Calculated properties

Crystal & Space group & System & Method & Result \\
\hline
Y2Au2Zn15 & R-3m & - & r2SCAN & formation energy -0.33 eV per atom \\
ScCd3 & P63/mmc, No. 194 & - & r2SCAN & lowest formation energy of an AB + BA antisite defect pair 1.34 eV \\
La3Ni4P4O2 & I4/mmm & interstitial Cl & r2SCAN & change in cell volume induced by one extra chlorine atom 24.0 Å^3; net spin moment change of the simulation cell after inserting one chlorine atom 0.00 μ_B \\
Y3IrO & Cmcm, No. 63 & - & r²SCAN+rVV10 & bulk modulus B0 105 GPa \\
SnGeO4 & I41md & neutral O vacancy, O-rich & HSE06 & E_form 4.28 eV \\
Sr3Ni4Cu2P6 & Immm, No. 71 & - & r2SCAN & formation energy -0.78 eV per atom \\
CdAlSbS & R3m & - & r²SCAN+rVV10 & magnetization M 0.00 μB/atom \\
Sr5Ga6O14 & P21/c, No. 14 & interstitial Ni atom & r²SCAN, against HSE06's band edges & position of the defect's donor level below E_CBM 1.48 eV; trap depth of the deepest defect level, relative to the nearest band edge 2.06 eV \\
Li4Cu3Ni3Te2O16 & Cm, No. 8 & - & r2SCAN & ρ_calc 5.41 g/cm3; formation energy with respect to competing phases 13 meV per atom; cohesive energy 4.22 eV per atom; density of states at the Fermi level 0.19 per eV per atom \\
VZn2Al & P4/mmm & (111) surface & r2SCAN & surface energy per unit area 1.50 J m-2 \\
CrSO4·3H2O & Cc, No. 9 & - & r²SCAN+U & magnetization M 0.00 μB/atom \\
rhombohedral CdTiO3 (01-12) & - & - & r2SCAN & surface energy per unit area 1.05 J m-2 \\
AlSb(BO3)2 & C2 & - & HSE06 & formation energy -2.37 eV per atom \\
ZnAlSbTe & R3m, No. 160 & - & DD-RSH-CAM with spin-orbit coupling & theoretical DD-RSH-CAM minimum direct gap minus fundamental gap 0.03 eV \\
Rb24La7BiSb16O48 & P-3m1 & - & r2SCAN & magnetization M 0.00 μB/atom \\
Ta4C5 & I4/m, No. 87 & - & r2SCAN & volume per atom 12.0 Å^3/atom \\